First-principles data

DFT (PBE) run on monoclinic ordered PtSi0.75Ge0.25 (Pm), Bi(Si) (site 3 of 3), under -3% of biaxial strain in the (001) plane (on the ordered crystal's own axes), 8.33% Bi finished: length of lattice vector a = 5.538 Å, length of lattice vector b = 3.539 Å, length of lattice vector c = 6.485 Å, average distance from the dopant site to its 8 nearest neighbors = 2.870 Å, relative variation of the volume per atom = 3.770 %
optB88-vdW run on WNbO4 (Cmmm), (010) surface, 7.0 Å film finished: workfunction = 5.40 eV
DFT (r2SCAN) run on orthorhombic MgNi2P (Pnma), (100) surface, 12.8 Å film (remark: doubtful: it includes the strain energy of another functional's geometry) finished: γ_surf = 1.54 J/m^2
BLYP run on spinel CdCr2S4 (Fd-3m) finished: computed bandgap energy = 0.48 eV [measured: optical gap 1.6 eV (spinel, 298 K)]
PET-OMAD-S (machine-learned potential) run on rhombohedral HfNbCN (R3m), (11-20) surface, 6.3 Å film finished: γ_surf = 3.08 J/m^2
LAK run on ferroelectric LiNbO3 (R3c), neutral O interstitial, 40-atom cell, from the pure elements (remark: doubtful: it includes the strain energy of another functional's geometry) finished: defect formation enthalpy ΔH_f = 2.05 eV
rVV10 run on hexagonal GST-147, neutral V(Sb) (site 2 of 2), 36-atom cell finished: computed largest E_g near the Fermi energy = 0.316 eV, computed HOMO-LUMO gap = 0.000 eV [measured: GeSb4Te7 (amorphous): optical gap 0.5 eV (film, optical transmission)]
rVV10 run on NbMoS2Se2 (Pm) finished: heat of formation = -0.87 eV/atom